DFT results

RPBE on rescaled rev-vdW-DF2 geometries run on Pd(111) with one top-layer Pd atom replaced by Rh (remark: the same calculation in rev-vdW-DF2 missed its lab check on pure metals) finished: substitutional energy of Rh at the Pd site (μ_Rh and μ_Pd from the pure solids) = 0.59 eV, solute segregation energy (zero at the corresponding site 4.5 Å deep, negative where this site is more stable) = 0.31 eV
DD-r2SCAN run on ordered Hf0.5Zr0.5O2 in Pc, No. 7, Mg_{Hf}-V_{O} complex, alloy with ordered site occupancies, energetically preferred defect structure taken separately for each charge (remark: a doubtful electronic state; not checked against measurements) finished: relaxation volume at charge -1, Fermi level at the top of the valence band = 0.6 Å3, relaxation volume ΔV_rel of the -1 charge state, Fermi energy at the conduction band edge = -1.6 Å3
ωB97M-V//r2SCAN+rVV10 run on Zr(NMe2)4 adsorbed on Ge(100)-(2×1), with one OH and one H on each dimer, and every OH on the same side of the row, undissociated, 0.78 molecules/nm² (remark: not checked against measurements; at best metastable, as a reacted form is lower in r2SCAN+rVV10) finished: adsorbate binding energy E_b (more negative = stronger binding) = -1.38 eV
r²SCAN run on 4H-SiC, Al_{Si}-B_{C} complex, 4H, q = 0, sites: C (4 Si at 1.89 Å) and Si (4 C at 1.89–1.90 Å) finished: q_Bader(Si) averaged over 2 atoms 3.9 Å from the defect center = 2.71 e
B3LYP-D4/C-PCM run on F⁻ attack on a Ti(OH)F2-OTi(OH)3 cluster representing TiO2 with Ti–O bond rupture in aqueous medium, explicit solvation by 3 further H2O, 1 mol dm⁻³ etchant, mechanism in which the metal first coordinates the new ligand (remark: this method missed its lab check; the metal has fewer neighbors than in many solids, so may react far more easily than its film; the metal may hold too few waters; ωB97M-V's barriers on metals are below measured ones; forms with a further bridge, which can be much lower, were left out) finished: increase in Gibbs energy at 25 °C across the pair of points setting the barrier in ωB97M-V = 32.4 kJ mol⁻¹
r2SCAN on r2SCAN+rVV10 geometries run on glassy GeO2, one Ar atom (remark: not checked against measurements; a learned potential made the glass) finished: median permeation barrier over 5 cells (highest point on the lowest-barrier path through the glass, relative to the free gas) = 1.18 eV, median diffusion activation energy E_D (5 cells, maximum along the most favourable pathway through the glass, measured from the most stable site) = 1.26 eV
ωB97M-V/SMD//B3LYP-D4 run on aqueous-phase HF plus H3O⁺ step cleaving the Ge-Ge bond of GeH(OH)2-GeH3 (cluster representation of germanium), microsolvated by 3 additional H2O, c(preassociated etchant) = 1 mol/L, associative path (remark: this method missed its lab check) finished: ΔG_RC relative to isolated reactants (T = 25 °C) = 8.3 kJ mol⁻¹, free-energy difference at 25 °C (first intermediate, an adduct, minus separated reactants) = 69.0 kJ mol⁻¹, Gibbs free energy ΔG at 25 °C of the second transition state, in which the Ge–Ge bond breaks, referenced to infinitely separated reactants = 155.0 kJ mol⁻¹, ΔG of the second intermediate vs. separated reactants (bond broken, new group bound to the center, 25 °C) = 149.0 kJ mol⁻¹, free energy of the third transition state (2 hydrogen transfers) relative to the isolated reactants at 25 °C = 149.3 kJ mol⁻¹, free energy of the product complex with respect to the isolated reactants at 25 °C = -0.4 kJ mol⁻¹
r2SCAN+rVV10 run on EtSH adsorbed on Si(100)-(2×1), with one Br on each dimer atom, undissociated, 0.85 molecules/nm² finished: smallest interatomic distance between non-bonded adsorbate H and surface Br atoms = 2.89 Å
r2SCAN molecular dynamics run on HfO2(-111) (monoclinic), bare slab with 0.8 HBr per nm² added, recoil ejection of OH from the surface, recoil: 7.527 eV to whole OH, direction: outward normal, O-Hf bonds to surface: 2, depth of group's O below highest atom: 1.11 Å, cell: 1.31 nm², temperature: 0 K, one trajectory finished: change in potential energy ΔU at t = 5.97 fs = 1.15 eV, change in potential energy ΔU at t = 12.69 fs = 2.89 eV, change in potential energy ΔU at t = 20.54 fs = 4.15 eV, change in potential energy ΔU at t = 29.46 fs = 5.14 eV, change in potential energy ΔU at t = 41.46 fs = 5.78 eV, change in potential energy ΔU at t = 54.62 fs = 6.00 eV
PBEsol at r2SCAN's lattice run on cubic Y2O3 in Ia-3, Zr on Y's site next to interstitial H, charge -1, C1 symmetry, local vibrational mode: the highest of 3 finished: harmonic frequency ω = 1124 cm-1
RPBE//rev-vdW-DF2 run on H transfer to the surface (N(CH3)2* → CH3NCH2* + H*) on the Si-terminated Mo3Si(110) slab with a preadsorbed N layer of 14.8 atoms nm⁻², surface cell area 1.35 nm² (remark: the surface itself rearranges; the layer rearranges into a lower form than its reference; the layer has a lower arrangement that the search missed; counts from the reactant's rearranged layer; may include a further rebuilding of the surface) finished: activation barrier relative to the adsorbed reactant = 1.30 eV
rev-vdW-DF2 run on Re(0001) (clean surface), ordered monolayer of the phosphonic acid C6H7O3P (R-PO(OH)2 → RPO3H* + ½ H2, R = phenyl), grafting density 3.81 molecules/nm², 2 per simulation cell (remark: this kind of calculation missed its lab check; such tilts were far too large) finished: average tail tilt angle from the surface normal = 2 °